Computed values

When Rb2TcBr2Cl4 in I4/mmm is calculated with r²SCAN+rVV10, the shortest Tc–Cl bond length is 2.36 Å, the shortest Tc–Br bond length is 2.52 Å and the shortest Rb–Cl bond length is 3.56 Å.